First-principles data

compound; space group; theory; result
tetragonal Ca4Al6CrO16; I-4, #82; DFT-r2SCAN; theoretical E_g (direct) 3.00 eV
monoclinic Ag3AlSe3; P21/c, #14; DFT-HSE06; "theoretical E_g (direct) 1.96 eV; theoretical E_g^SOC 1.74 eV"
orthorhombic Li5MoBr8; Cmmm, #65; DFT-HSE06; theoretical E_g (direct) 3.71 eV
monoclinic LiBi2IrO6; P21/c, #14; DFT-HSE06; theoretical E_g (direct) 1.46 eV
trigonal CsCdRhBr6; P312, #149; r2SCAN+rVV10; theoretical E_g (direct) 2.08 eV
orthorhombic K2BaNpO5; Immm, #71; DFT-HSE06; theoretical E_g (direct) 4.06 eV
KTl2NpBr8; C2/m; DFT-HSE06; theoretical E_g (direct) 1.21 eV
C9H10AsNO4; P-1; DFT-HSE06; "theoretical E_g (direct) 3.99 eV; theoretical E_g^SOC 3.97 eV"
rhombohedral Gd6AmO12; R-3, #148; DFT-r2SCAN; "theoretical E_g (direct) 0.47 eV; theoretical E_g^SOC 0.52 eV"
Na2PaMoO6; C2/m; DFT-HSE06; theoretical E_g (direct) 1.76 eV
monoclinic Rb3UTe4; P2/c, #13; r2SCAN+rVV10; "theoretical E_g (direct) 0.87 eV; theoretical E_g^SOC 0.81 eV"
tetragonal Cs2RbCd2F7; I4/mmm, #139; DFT-HSE06; "theoretical E_g (direct) 6.83 eV; theoretical E_g^SOC 5.70 eV"
monoclinic Li4GaOsO6; C2, #5; DFT-r2SCAN; "theoretical E_g (direct) 1.56 eV; theoretical E_g^SOC 1.25 eV"
monoclinic Tl4ScCl7; C2/m, #12; DFT-HSE06; "theoretical E_g (direct) 3.67 eV; theoretical E_g^SOC 3.60 eV; theoretical lowest direct bandgap including spin-orbit interaction 3.63 eV"
rhombohedral Ba2CaC6O6N6; R-3, #148; GW (G0W0 from r2SCAN); "theoretical E_g (direct) 7.27 eV; quasiparticle residue at the top of the valence band 0.79; quasiparticle renormalization factor Z at the CBM 0.82; theoretical E_g^SOC 7.22 eV; theoretical lowest direct bandgap including spin-orbit interaction 7.27 eV"
orthorhombic Na3NO4; Pbca, #61; DFT-HSE06; "theoretical E_g (direct) 5.91 eV; theoretical E_g^SOC 5.91 eV"
orthorhombic PbTe2; Pnnm, #58; DFT-HSE06; "theoretical E_g (direct) 0.92 eV; theoretical E_g^SOC 0.14 eV; theoretical lowest direct bandgap including spin-orbit interaction 0.14 eV"
monoclinic LaAm4O(BO3)3; Cm, #8; DFT-HSE06; theoretical E_g (direct) 0.72 eV
monoclinic ordered Rb1.5Na0.5AuP; Pm, #6; DFT-HSE06; "theoretical E_g (direct) 1.41 eV; theoretical E_g^SOC 1.27 eV; theoretical lowest direct bandgap including spin-orbit interaction 1.35 eV"
orthorhombic FrTl2F7; Cmmm, #65; DFT-HSE06; "theoretical E_g (direct) 3.94 eV; theoretical E_g^SOC 3.36 eV; theoretical lowest direct bandgap including spin-orbit interaction 3.60 eV"
monoclinic Sr3CuRhO6; C2/c, #15; DFT-HSE06; theoretical E_g (direct) 1.65 eV
monoclinic Rb4K5As3; C2/m, #12; DFT-HSE06; "theoretical E_g (direct) 0.15 eV; theoretical E_g^SOC 0.10 eV; theoretical lowest direct bandgap including spin-orbit interaction 0.10 eV"
monoclinic Ba2MgAs2; P21/c, #14; DFT-HSE06; "theoretical E_g (direct) 2.07 eV; theoretical E_g^SOC 2.00 eV"
trigonal LaCoIrO6; P312, #149; DFT-HSE06; theoretical E_g (direct) 1.73 eV